DFT results

CuLaSrSeS₂ (Cmcm, no. 63) by r2SCAN+rVV10 (remark: has imaginary modes) => minimum phonon frequency (negative if imaginary) -31 cm^-1, frequency of the highest phonon mode 295 cm^-1, maximum ωLO(Γ) 295 cm^-1
AgPS₃ (P4₂/mnm, no. 136) by r2SCAN+rVV10 (remark: has imaginary modes) => minimum phonon frequency (negative if imaginary) -14 cm^-1, frequency of the highest phonon mode 615 cm^-1, maximum ωLO(Γ) 610 cm^-1
BaScP₂O₈ (P3̄m1, no. 164) by r²SCAN (remark: has imaginary modes) => minimum phonon frequency (negative if imaginary) -31 cm^-1
silver indium molybdenum oxide (AgInMo₂O₈) (P3̄m1, no. 164) by r²SCAN (remark: has imaginary modes) => minimum phonon frequency (negative if imaginary) -49 cm^-1, frequency of the highest phonon mode 985 cm^-1, maximum ωLO(Γ) 984 cm^-1
batisite (Ti₂BaNa₂Si₄O₁₄) (Ima2, no. 46) by r²SCAN (remark: has imaginary modes) => minimum phonon frequency (negative if imaginary) -81 cm^-1, frequency of the highest phonon mode 1235 cm^-1, maximum ωLO(Γ) 1235 cm^-1
barium strontium titanium sulfide (BaSrTiS₄) (P2₁/m, no. 11) by r2SCAN+rVV10 (remark: has imaginary modes) => minimum phonon frequency (negative if imaginary) -20 cm^-1, frequency of the highest phonon mode 505 cm^-1, maximum ωLO(Γ) 505 cm^-1
Ca2CrTaO6 (C2/m) by r2SCAN+U (remark: has imaginary modes) => minimum phonon frequency (negative if imaginary) -115 cm^-1, frequency of the highest phonon mode 854 cm^-1
TaWO5 (C2/c) by r2SCAN+U (remark: has imaginary modes) => minimum phonon frequency (negative if imaginary) -79 cm^-1, frequency of the highest phonon mode 1003 cm^-1
rubidium sodium holmium fluoride (Rb₂NaHoF₆) (Fm3̄m, no. 225) by r²SCAN (remark: has imaginary modes) => minimum phonon frequency (negative if imaginary) -37 cm^-1, frequency of the highest phonon mode 512 cm^-1
copper manganese fluoride (CuMn₂F₉) (P3̄m1, no. 164) by r2SCAN+U (remark: has imaginary modes) => minimum phonon frequency (negative if imaginary) -100 cm^-1
cubic CsPbF3 (Pm-3m) by r²SCAN (remark: has imaginary modes) => minimum phonon frequency (negative if imaginary) -68 cm^-1, frequency of the highest phonon mode 431 cm^-1, maximum ωLO(Γ) 350 cm^-1
magnesium tantalum nitride (Mg₂TaN₃) (C2/m, no. 12) by r²SCAN (remark: has imaginary modes) => minimum phonon frequency (negative if imaginary) -39 cm^-1, frequency of the highest phonon mode 748 cm^-1, maximum ωLO(Γ) 734 cm^-1